DFT results

With LDA, we obtain for Co4Si in No. 87 (up-up-down spin configuration) (remark: doubtful) an E − E(parallel-spin start) of 19.60 meV per Co atom.
Calculations on BaCoSeSO8 in Cm (spins up-up-down) with r²SCAN (remark: doubtful) yield an E − E(parallel-spin start) of 1.364 meV per Co atom.
With r²SCAN, we obtain for MoCoPt2 in Pmm2 (spins up-down-up-down) (remark: doubtful) an E − E(parallel-spin start) of 30.21 meV per Co atom.
With HSE, we obtain for CoO in No. 216 (up-up-down-down spin configuration) (remark: doubtful: the result may owe much to the strain of another method's geometry) an E − E(parallel-spin start) of -159.2 meV per Co atom.
Calculations on CoPd5 in Cmmm (spins up-up-down) with r²SCAN-L (remark: doubtful: the run may have ended in a false, metastable or unconverged electronic or spin state) yield an E − E(parallel-spin start) of 26.25 meV per Co atom.